| Formula | Symmetry | System | Method | Remark | Work function [eV] |
|---|---|---|---|---|---|
| NiRh | I41/amd | (100) slab, thickness t = 7.2 Å | r2SCAN meta-GGA | doubtful: the cells may be in different spin or electronic states, so their differences needn't come from the stated change | 5.07 |